DFT results

1. W2Ag2CuAl3 (space group P4mm): HSE06 average volume per atom 15.2 A^3/atom
2. Sn2GeSTe2 (space group Cm): SOGGA average volume per atom 26.2 A^3/atom